Simulation summary

Task: estimate the r2SCAN+U result for AlCrF6 (aluminum chromium fluoride) (space group P312, no. 149).
Answer: volume 10.3 Å³ per atom

Q: What does r2SCAN+rVV10 give for Sb3AsSe5S (space group P3m1, no. 156)?
A: The volume is 26.0 Å³ per atom.

Q: What does r²SCAN give for FeCo6Ni intermetallic (space group Fm-3m, no. 225)?
A: The volume is 10.9 Å³ per atom.

Task: estimate the r²SCAN result for SrPo3 (space group I4/mmm, no. 139).
Answer: volume 39.9 Å³ per atom